First-principles data

When InY3O6 in R3, no. 146 is calculated with MACE-MPA-0 (machine-learned potential), the ΔHf is -3.17 eV per atom.

We ran r2SCAN+D3(BJ) on As2OS2 in Cmc21, no. 36 and found that its ΔHf is -0.43 eV per atom.

We ran LAK on Al3NPAs in Imm2, no. 44 and found that its ΔHf is -0.66 eV per atom.

When InPt3 in Cmmm, no. 65 is calculated with r2SCAN+SOC, the ΔHf is -0.31 eV per atom.

When Zn3S2Se in Imm2, no. 44 is calculated with HSE, the ΔHf is -0.93 eV per atom.

We ran r2SCAN+SOC on InCdSr in C2/m, no. 12 and found that its ΔHf is -0.52 eV per atom.

When Mg2Ca2AsSe2Cl in Imm2, no. 44 is calculated with r2SCAN+D3(BJ), the ΔHf is -1.73 eV per atom.

We ran HSE on GaBaH5 in F-43m, no. 216 and found that its ΔHf is -0.28 eV per atom.

We ran r²SCAN on BeLiP in P-6m2, no. 187 and found that its ΔHf is -0.59 eV per atom.

We ran vdW-DF2 on Zn3Cd3Te5Se in Cm, no. 8 and found that its ΔHf is -0.39 eV per atom.

When ScAlN2 in P4/nmm is calculated with HSE, the ΔHf is -1.65 eV per atom.

When Nb6CuAg3 in Amm2 is calculated with r2SCAN+D3(BJ)-ATM, the ΔHf is 0.11 eV per atom.

When AlGa3BSb5 in Imm2, no. 44 is calculated with PET-OMAD-S (machine-learned potential), the ΔHf is 0.06 eV per atom.

When SrBiSbSnO6 in R3 is calculated with GGA-PBEsol, the ΔHf is -1.70 eV per atom.

When In2ScYN4 in P-42m, no. 111 is calculated with r²SCAN, the ΔHf is -0.91 eV per atom.

When ZnAg2SiS4 in Pmn21, no. 31 is calculated with LDA (remark: doubtful: it includes the strain energy of another functional's geometry), the ΔHf is -0.54 eV per atom.

When Zr2RuSi2 in P4/mbm is calculated with mBEEF, the ΔHf is -0.92 eV per atom.

We ran PET-OMat-S (machine-learned potential) on LaLi3As2 in P-3m1, no. 164 and found that its ΔHf is -1.02 eV per atom.

When Zn4Be2S2TeSe3 in C2, no. 5 is calculated with r2SCAN+D3(BJ) (remark: doubtful: it includes the strain energy of another functional's geometry), the ΔHf is -0.83 eV per atom.

When potassium hexafluoroantimonate in R-3, no. 148 is calculated with SevenNet-0 (machine-learned potential), the ΔHf is -2.55 eV per atom.

When Sb2GaP3 in R3, no. 146 is calculated with WC (remark: doubtful: it includes the strain energy of another functional's geometry), the ΔHf is 0.16 eV per atom.

We ran HSE on Pd8Te in I4/mmm, no. 139 and found that its ΔHf is -0.24 eV per atom.

When MgHgSn2As3P in P1 is calculated with PET-OMAD-S+D3(BJ) (machine-learned potential), the ΔHf is -0.09 eV per atom.

We ran HSE06+D3(BJ) on InGeAsS in P3m1, no. 156 and found that its ΔHf is -0.33 eV per atom.